We ran HISS on an O vacancy with added NH near the interface of monoclinic HfO2(001) on amorphous SiO2 (6.2 Å into the amorphous SiO2 from interface 1) (remark: one site in one model; the same calculation in HSE06 missed its lab check) and found that its transition level above valence band of monoclinic HfO2 (+1/0) is 1.26 eV.